Simulation summary

amorphous In-Zn-O with In:Zn = 1:5, Zn atom (bonded to 4 O at 1.93 to 2.07 Å), quenched sample no. 6, free of defects | HSE06 on r²SCAN geometries (remark: such values missed their lab check; a learned potential made the glass; the sign means little, as η is near 1) | nuclear quadrupole coupling constant C_Q of ⁶⁷Zn: -21.8 MHz
amorphous In-Zn-O with In:Zn = 1:2, Zn atom (neighbours O at 1.92, 1.94, 1.98 and 2.05 Å; nearest metal Zn at 2.96 Å; 3.49 Å from the defect) at interstitial H (charge +1; as a hydroxyl; nearest metals Zn at 2.5 Å, In at 2.6 Å, Zn at 2.6 Å, Zn at 2.6 Å and In at 3.0 Å) | LAK on r²SCAN geometries (remark: such values missed their lab check; a learned potential made the glass; includes a lasting rearrangement of the glass) | nuclear quadrupole coupling constant C_Q of ⁶⁷Zn: 23.7 MHz | electric-field-gradient (EFG) asymmetry η: 0.41
amorphous Ga-Zn oxide (Ga:Zn = 1:1), Zn atom (bonded to 3 O and 1 H; to 4 O without the defect; 1.73 Å from the defect) at an O vacancy holding one H (charge -1; as H on metal; the missing O was bonded to 2 Ga and 1 Zn; nearest metals Ga at 1.2 Å, Ga at 1.7 Å, Zn at 2.7 Å, Ga at 3.5 Å and Zn at 3.6 Å) | r²SCAN (remark: such values missed their lab check; a learned potential made the glass; metals trap two of the electrons) | nuclear quadrupole coupling constant C_Q of ⁶⁷Zn: 19.7 MHz | electric-field-gradient (EFG) asymmetry η: 0.23
amorphous oxide with a metal composition of In:Ga:Zn = 1:3:6, Zn atom (bonded to 3 O; to 4 O without the defect; 2.38 Å from the defect) at interstitial H (charge -1; as a hydroxyl; nearest metals Zn at 2.2 Å, Zn at 2.4 Å, Ga at 2.4 Å, Zn at 2.7 Å and Zn at 2.8 Å) | HSE06 on r²SCAN geometries (remark: such values missed their lab check; a learned potential made the glass; metals trap two of the electrons, and in HSE06 such forms are almost never as stable as charge +1; includes a lasting rearrangement of the glass) | nuclear quadrupole coupling constant C_Q of ⁶⁷Zn: 20.6 MHz
amorphous Ga-Zn oxide (Ga:Zn = 1:2), Zn atom (bonded to 4 O; 3.50 Å from the defect) at interstitial H (charge -1; as a hydroxyl; nearest metals Zn at 2.5 Å, Ga at 2.5 Å, Zn at 2.6 Å, Ga at 2.7 Å and Zn at 2.8 Å) | HSE06 on r²SCAN geometries (remark: such values missed their lab check; a learned potential made the glass; it may ionize in a larger cell; metals trap two of the electrons, and in HSE06 such forms are almost never as stable as charge +1) | nuclear quadrupole coupling constant C_Q of ⁶⁷Zn: 18.4 MHz
amorphous oxide with a metal composition of In:Ga:Zn = 5:1:3, Zn atom (bonded to 4 O; to 5 O without the defect; 2.74 Å from the defect) at an O vacancy with one H 2.5 Å away (charge -1; as H on metal; the missing O was bonded to 2 In, 1 Ga and 1 Zn; the metals nearest to the vacant site are In at 1.8 Å, In at 1.9 Å, In at 2.7 Å, In at 3.3 Å and Ga at 3.6 Å) | HSE06 on r²SCAN geometries (remark: such values missed their lab check; a learned potential made the glass; it may ionize in a larger cell; metals trap two of the electrons, and in HSE06 such forms are almost never as stable as charge +1; the sign means little, as η is near 1) | nuclear quadrupole coupling constant C_Q of ⁶⁷Zn: -20.8 MHz
amorphous Ga-Zn-O with Ga:Zn = 2:1, Zn atom (with a share of the trapped electrons; neighbours O at 1.98, 2.05 and 2.15 Å; nearest metal Zn at 2.45 Å; 4.13 Å from the defect) at interstitial H (charge -1; as a hydroxyl; nearest metals Zn at 2.3 Å, Ga at 2.4 Å, Ga at 2.5 Å, Zn at 2.6 Å and Ga at 3.3 Å) | LAK on r²SCAN geometries (remark: such values missed their lab check; a learned potential made the glass; it may ionize in a larger cell; metals trap two of the electrons) | nuclear quadrupole coupling constant C_Q of ⁶⁷Zn: 18.2 MHz | electric-field-gradient (EFG) asymmetry η: 0.78
amorphous In-Ga-Zn oxide (In:Ga:Zn = 5:1:6), Zn atom (bonded to 4 O; 3.37 Å from the defect) at an O vacancy with one H 2.6 Å away (charge -1; as H on metal; the missing O was bonded to 2 In and 2 Zn; the metals nearest to the vacant site are In at 1.6 Å, In at 1.9 Å, Zn at 2.6 Å, Zn at 2.7 Å and Zn at 2.9 Å) | HSE06 on r²SCAN geometries (remark: such values missed their lab check; a learned potential made the glass; it may ionize in a larger cell; metals trap two of the electrons, and in HSE06 such forms are almost never as stable as charge +1) | nuclear quadrupole coupling constant C_Q of ⁶⁷Zn: 19.1 MHz